Calculated properties

Q: What does r²SCAN give for LaRh6AlGe3 (P-6m2)?
A: The volume is 15.7 Å³ per atom.

Q: What does r²SCAN give for MnAl3 (P-6m2)?
A: The largest atomic moment is 2.52 μB, the magnetisation is 0.07 T, the size of the spin polarisation at Fermi level is 14 % and the lead of parallel spins over the best other order is -41 meV per magnetic atom.

Q: What does the study of a defect (r2SCAN, against HSE06's band edges) give for the nitrogen self-interstitial in MgAl2GeN4 (I-42m)?
A: The defect's formation energy in mid-gap, under the growth that favours it is 5.31 eV and the interstitial's formation energy in mid-gap, from its element is 4.28 eV.

Q: What does RPBE give for Ta3W4 (I4/mmm) (remark: +0.29 eV on another face)?
A: The adsorption energy of N less that of O by RPBE is -0.592 eV.

Task: estimate the r²SCAN result for Rh2ZrGa (I4/mmm).
Answer: density 9.82 g/cm³, energy above competing phases -63 meV/atom, cohesive energy 5.80 eV/atom and states at Fermi level 0.26 per eV per atom

Q: What does DFT-LDA give for β-InSe (P63/mmc)?
A: The formation energy is -0.47 eV per atom.
In experiments on InSe (phase not stated), the formation enthalpy is -120 kJ/mol.

Q: What does r²SCAN give for LiGe2P3 (Cmc21)?
A: The shear modulus is 34 GPa and the Young's modulus is 86 GPa.

Q: What does r²SCAN give for Hf6Fe16Si7 (Fm-3m)?
A: The largest atomic moment is 2.41 μB, the magnetisation is 0.00 T, the size of the spin polarisation at Fermi level is 0.00 % and the lead of parallel spins over the best other order is -18 meV per magnetic atom.

Task: estimate the r2SCAN+rVV10 result for YbAgSn (P-6m2).
Answer: bulk modulus 67 GPa

Task: estimate the r2SCAN+U result for the (20-1) surface of VP2O7 (C2/c).
Answer: surface energy 0.79 J/m²

Q: What does vdW-DF-cx give for a (20-1)-oriented surface of Zr2TaTe6 (C2/m)?
A: The work function is 4.77 eV.

Task: estimate the r2SCAN+U result for Ba2CuAlF9 (P2_1) (remark: the magnetic order is undecided).
Answer: largest atomic moment 0.80 μB, magnetisation 0.06 T and lead of parallel spins over the best other order -1 meV per magnetic atom

Task: estimate the r2SCAN+rVV10 result for ordered Hg0.8Cd0.2Se (I-4m2).
Answer: formation energy -0.33 eV per atom

Task: estimate the r2SCAN+rVV10 result for Sm2(CN2)3 (R-3c) (no spin).
Answer: density 3.67 g/cm³

Q: What does r²SCAN give for Ca2RuO4 (Pbca)?
A: The calculated least direct gap is 0.60 eV.

Q: What does G₀W₀@r2SCAN (with r2SCAN's spin-orbit coupling added) give for NaTc12Br25 (P-1)?
A: The calculated least direct gap by G0W0 with spin-orbit coupling is 2.21 eV and the calculated excess of the least direct gap over the band gap by G0W0 with spin-orbit coupling is 0.01 eV.

Q: What does r²SCAN give for KCuHf2Se5 (Cmcm)?
A: The magnetic moment is 0.00 μB per atom.

Q: What does r²SCAN give for a (100)-oriented surface of Ca3Ni4Ge4 (I-43m) (no spin)?
A: The surface energy is 1.25 J/m².

Q: What does r²SCAN give for LaAuS2 (Pbcm)?
A: The density is 7.20 g/cm³, the energy above competing phases is 42 meV/atom and the cohesive energy is 4.89 eV/atom.

Task: estimate the r²SCAN result for a (105)-oriented surface of LuNiGe2 (Immm) (remark: on (105), with the saddle 0.52 eV below the gas).
Answer: barrier to splitting gaseous H2S in r2SCAN 0.00 eV

Task: estimate the r2SCAN+rVV10 result for Cu2CdGeTe3Se (Cm).
Answer: bulk modulus 57 GPa

Q: What does r²SCAN give for GdCoSi2 (Amm2)?
A: The volume is 16.6 Å³ per atom.

Task: estimate the r2SCAN+rVV10 result for Bi2Sn2Te5 (P-3m1).
Answer: elongation of the equilibrium shape 1, flatness of the equilibrium shape 2.49, share of the equilibrium shape on its main form of face 54 %, mean surface energy of the equilibrium shape 0.28 J/m², formation energy of a 5 nm particle -0.190 eV per atom and sphericity of the equilibrium shape 0.80

Q: What does r2SCAN+U give for MnCrF5 (C2/c) (remark: the magnetic order is undecided)?
A: The largest atomic moment is 4.18 μB, the magnetisation is 1.03 T and the lead of parallel spins over the best other order is 0.0 meV per magnetic atom.

Task: estimate the vdW-DF-cx result for Hf8TaTe7Se32 (C2/m).
Answer: formation energy -0.69 eV per atom

Q: What does r2SCAN+rVV10 give for Mn3FeS6 (P1)?
A: The largest atomic moment is 3.51 μB, the magnetisation is 0.00 T and the lead of parallel spins over the best other order is -152 meV per magnetic atom.

Task: estimate the r2SCAN+rVV10 result for Y3InS6 (Cmc2_1).
Answer: formation energy -2.00 eV per atom

Q: What does r2SCAN, against HSE06's band edges give for a zirconium dopant on a tantalum site in wolframite-type ScTaO4?
A: The defect's acceptor level, above the valence-band top is 1.00 eV, the defect's deepest level, from the nearer band edge is 1.00 eV, the peak of the defect's emission is 3.64 eV and the defect's classical barrier to capture is 2.85 eV.

Task: estimate the r²SCAN result for a neutral oxygen vacancy in GdTiO3 (Pnma).
Answer: change of the net moment by a vacancy 0.00 μB

Q: What does GGA-PBEsol give for the (01-18) surface of Ti3WC4 (R-3m)?
A: The work function is 4.06 eV.

Task: estimate the r²SCAN result for a (10-17)-oriented surface of Tb5Se4 (R-3m).
Answer: surface energy 0.54 J/m²

Task: estimate the r²SCAN result for InNbO3 (C2/m).
Answer: electron effective mass 2.48 electron masses